Simulation summary

cubic perovskite NbSrO3 (space group Pm-3m, #221) (+2.4% uniaxial strain along [111], other dimensions held) was studied in GGA-PBEsol, where its calculated band-gap energy equals 0.00 eV.

SnZrPb2O6 (space group P4/mmm, #123) was studied in r²SCAN, where its calculated band-gap energy equals 2.87 eV.